Sr4SiGeF16 (space group #12) by DD-r²SCANH => calculated band gap 11.62 eV